First-principles data

- (101)-oriented alpha-cristobalite SiO2 with 4.9 Q3 Si-OH surface sites per nm², band of the O-H stretch of OH bonded to Si (one mode per cell) at the reacting site after the step O-H* + SiMe3(NMe2) → O-SiMe3* + HNMe2, supercell cross-section 1.6 nm²: r2SCAN+rVV10 (remark: such values missed their lab check in r2SCAN+rVV10; the product may have lower forms) harmonic wavenumber 3817 cm⁻¹, Morse-estimated fundamental ν_01 3631 cm⁻¹, vibrational wavenumber in the harmonic approximation with hydrogen exchanged for deuterium 2779 cm⁻¹
- β-Si3N4(0001) with 6.0 NH2 and 6.0 NH per nm², band of the symmetric N-H stretch of weakly hydrogen-bonded NH2 bonded to Si (5 modes per cell) at the reacting site after the step N-H* + MoF6 → N-MoF5* + HF, 1.5 nm² cell: PBEsol (remark: such values missed their lab check in r2SCAN+rVV10; other bonds also changed, which the equation doesn't show; the product may have lower forms) harmonic freq. (intensity-weighted avg.) 3406 cm⁻¹